Calculated properties

Calculations on YMoO3 in Pnma with hybrid DFT (HSE06) (remark: not the ground state) yield a largest spin moment on one atom of 1.926 μB.
With Hartree-Fock, we obtain for Mn2Cl2BrI in Cm a largest spin moment on one atom of 4.792 μB.
Calculations on a neutral Mn vacancy in ZrMnRh2 in P4/mmm (32 atoms per supercell) with DFT-PBEsol (remark: not the ground state; doubtful: the result may have an error that comes from the set-up or the analysis) yield a largest spin moment on one atom of 3.816 μB.
With vdW-DF-cx, we obtain for Cs2MoCl4Br2 in I4/mmm a largest spin moment on one atom of 1.598 μB.
With AK13, we obtain for Na2NiSnO4 in P2/m a largest spin moment on one atom of 1.643 μB.
Calculations on a neutral As vacancy (site 4 of 4) in ordered AlP0.5As0.5 in P3m1 (64 atoms per supercell) with r2SCAN+D4 yield a largest spin moment on one atom of 0.093 μB.
Calculations on CsCeS2 in R-3m with rMS-RPBEl yield a largest spin moment on one atom of 0.942 μB.
Calculations on a S dopant on a Br site (next to 2 Ca) in Rb2CaBr4 in C2/m (on 1 of 20 sublattice sites) with DFT-PBEsol (remark: doubtful: two programs disagree under PBEsol) yield a largest spin moment on one atom of 0.668 μB.
Calculations on a Zn dopant on a Cu site in Fr2CuF6 in Fm-3m (on 1 of 4 sublattice sites) with DFT (r2SCAN) yield a largest spin moment on one atom of 0.506 μB.
With hybrid DFT (HSE06), we obtain for K2VFCl4 in P4/mmm a largest spin moment on one atom of 1.884 μB.
With AM05, we obtain for cubic perovskite RbNiF3 a largest spin moment on one atom of 1.477 μB.
With v2-sregTM, we obtain for a free-standing 2D crystal of FePd2O6 in P-31m (2-layer stack) a largest spin moment on one atom of 1.760 μB.
Calculations on Mn4SnO8 in C2/m with DFT (LDA) (remark: not the ground state) yield a largest spin moment on one atom of 3.926 μB.
With DFT-PBEsol, we obtain for the (110) surface of Fe2Pd3Au in P4/mmm (5.8 Å film) a largest spin moment on one atom of 3.246 μB.
With HISS, we obtain for the (10-10) surface of CoPtF6 in R-3 (5.8 Å thick) a largest spin moment on one atom of 3.181 μB.
With PBEsol+SOC, we obtain for Co2Te2ClBr in Pmm2 a largest spin moment on one atom of 0.005 μB.
Calculations on a free-standing 2D crystal of CaMnCl4 in P2/m (2-layer stack) with DFT (r2SCAN) yield a largest spin moment on one atom of 4.581 μB.
Calculations on Na2ZnFeF6 in Amm2 with DFT-PBEsol yield a largest spin moment on one atom of 3.642 μB.
Calculations on NiF3 in R-3 with vdW-DF yield a largest spin moment on one atom of 1.303 μB.
With rMS-RPBEl, we obtain for a Ga dopant on a Zn site (4-fold site) in CrZnSF5 in P1 (on 1 of 4 sublattice sites) a largest spin moment on one atom of 2.870 μB.
With PBEsol+SOC, we obtain for Cs2CuMnI3Cl3 in Fmm2 a largest spin moment on one atom of 4.107 μB and a largest orbital moment on one atom, in size of 0.015 μB.
With DFT (r2SCAN), we obtain for VNbW2O10 in P4mm a largest spin moment on one atom of 0.686 μB.
Calculations on the (100) surface of CrSnO4 in I-4m2 (3.8 Å thick) with hybrid DFT (HSE06) yield a largest spin moment on one atom of 1.716 μB.
With DFT (r2SCAN), we obtain for a S dopant on a Cl site in elpasolite Cs2NaYCl6 (on 1 of 24 sublattice sites) (remark: doubtful) a largest spin moment on one atom of 0.715 μB.